Simulation summary

CuPtMn2 (space group F222)
functional: HISS
remark: not the ground state
magnetic moment: 2.30 μB per atom

MoW2FeS4 (space group P-1)
functional: r²SCAN
magnetic moment: 0.50 μB per atom

chromium diarsenide (space group C2/m), (100) surface, d_slab = 15.3 Å
functional: r²SCAN
magnetic moment: 0.30 μB per atom

Ni3Rh, (100) surface slab, ~8 Å thick ({0001} of the parent hexagonal lattice), outermost Ni replaced by Co
functional: r²SCAN
magnetic moment: 1.28 μB per atom